First-principles data

| formula | system | functional | remark | result |
|---|---|---|---|---|
| clean W(110) | reaction Ru(tmm)(CO)3 → Ru(tmm)(CO)2* + CO* (Ru(tmm)(CO)3 = tricarbonyl(trimethylenemethane)ruthenium) at a full inhibitor layer of trimethoxy(propyl)silane (bound by Si(nPr)(OMe)3 → SiC5H13O2* + CH2O* + ½ H2; 2.0 per nm²), cell footprint 1.48 nm², gas pressure set to 10 Pa | transition-state theory on optB88-vdW//r2SCAN+rVV10 | not checked against measurements; a spectator ligand has slipped on or left its metal; from a constrained structure, not a true saddle; other bonds change too; the inhibitors move aside, over an unknown barrier; the top may be a constrained point on the way into the layer; with estimated vibrations | log10 of the reverse rate constant in s⁻¹ at 250 °C -0.6 |
| gas-phase reaction Hf(CH3O)(MeCp)2(CH3) + Si(NH2)4 → Hf(MeCp)2(CH3)(NH2) + Si(NH2)3(OCH3) | second reactant: a molecular model of an amino group; surface modeled: silicon nitride | r2SCAN-D4//ωB97X-D3(BJ) | not checked against measurements | enthalpy of reaction at 298 K 18.2 kJ mol⁻¹ |